Simulation summary

SrCa3Sb2O in Imm2; r2SCAN; average volume per atom 27.2 Å³/atom